{"compound": "Al(111) (clean surface)", "system": "ordered monolayer of the phosphonic acid C10H6F17O3P (R-PO(OH)2 → RPO3H* + ½ H2, R = 1H,1H,2H,2H-perfluorodecyl), 2.9 molecules per nm², 1 per cell", "method": "rev-vdW-DF2", "number of gauche bonds in the tails [per cell]": 0, "mean number of bonds to the surface [per molecule]": 2, "mean bond length from the molecule's O to the surface's Al [Å]": 1.94}
{"compound": "F replacing N near the interface of SiO2 on the polar GaN surfaces", "system": "3.2 Å into the GaN from interface 1, the Ga face, (0001), of GaN against SiO2", "method": "r2SCAN meta-GGA", "remark": "one site in one model; the same calculation in HSE06 missed its lab check", "transition level above valence band of GaN (+2/0) [eV]": 1.94}